At the r²SCAN+rVV10 level, C24H20BRb in I-42m shows a highest phonon frequency of 3168 cm-1, a mean phonon frequency of 1171 cm-1, a Debye temperature of the mean phonon frequency of 2246 K, a widest phonon gap of 1520 cm-1, a zero point energy of 217.7 meV/atom and an isochoric specific heat at 298 K of 0.956 J/(g K).

According to DFT (r2SCAN), orthorhombic La₂AgGaS₅ (lanthanum silver gallium sulfide) in Cmc2₁ has a highest phonon frequency of 375 cm-1, a mean phonon frequency of 174 cm-1, a Debye temperature of the mean phonon frequency of 333 K, a widest phonon gap of 0 cm-1, a zero point energy of 32.3 meV/atom and an isochoric specific heat at 298 K of 0.339 J/(g K).

At the DFT (r2SCAN) level, orthorhombic Bi₂Ga₂Al₂O₉ (bismuth gallium aluminum oxide) in Pbam shows a highest phonon frequency of 947 cm-1, a highest longitudinal phonon frequency at gamma of 947 cm-1, a mean phonon frequency of 384 cm-1, a Debye temperature of the mean phonon frequency of 737 K, a widest phonon gap of 76 cm-1 and a zero point energy of 71.5 meV/atom.

At the r²SCAN+rVV10 level, NbP2S6 in P1 shows a highest phonon frequency of 616 cm-1, a highest longitudinal phonon frequency at gamma of 614 cm-1, a mean phonon frequency of 271 cm-1, a Debye temperature of the mean phonon frequency of 519 K, a widest phonon gap of 84 cm-1 and a zero point energy of 50.3 meV/atom.

At the DFT (r2SCAN) level, normal spinel Mg₂SnO₄ shows a highest phonon frequency of 742 cm-1, a highest longitudinal phonon frequency at gamma of 741 cm-1, a mean phonon frequency of 388 cm-1, a Debye temperature of the mean phonon frequency of 744 K, a widest phonon gap of 99 cm-1 and a zero point energy of 72.1 meV/atom.

According to DFT (r2SCAN), orthorhombic Cu₂NiSiS₄ in Fmm2 (remark: may be too low, without LO-TO splitting) has a highest phonon frequency of 497 cm-1.

According to DFT (r2SCAN), Ca3Al2N4 in C2/c has a highest phonon frequency of 792 cm-1, a highest longitudinal phonon frequency at gamma of 792 cm-1, a mean phonon frequency of 380 cm-1, a Debye temperature of the mean phonon frequency of 728 K, a widest phonon gap of 0 cm-1 and a zero point energy of 70.6 meV/atom.

At the DFT (r2SCAN) level, rhombohedral CoNi₄ intermetallic in R-3m shows a highest phonon frequency of 299 cm-1, a mean phonon frequency of 207 cm-1, a Debye temperature of the mean phonon frequency of 397 K, a widest phonon gap of 0 cm-1, a zero point energy of 38.5 meV/atom and an isochoric specific heat at 298 K of 0.389 J/(g K).